DFT results

Formula, Symmetry, Case, Theory, Result
Ti5ZrN6, C2/m, "(0 1 0) surface, 9.2 Å film", PBE, density of states within about 0.2 eV of the Fermi energy 0.381 states/eV per atom
BiSb3Se4Te2, -, "neutral Bi-on-Se antisite defect (site 2 of 4) in a sheet, 20-atom cell", r2SCAN, thickness between the outermost atoms 7.705 angstrom; mean outward displacement of first-shell atoms from the defect site -0.022 angstrom; largest displacement of a host atom 0.260 angstrom